First-principles data

- dinickel phosphide [Fm-3m]: r2SCAN density 6.997 g/cm³, mean distance to the nearest neighbour 2.253 Å, lattice constant a 5.203 Å, mean distance from the Ni site to its 4 nearest neighbours 2.253 Å; vs experiment: Ni2P (P-62m): density 7.33 g/cm³ (300 K)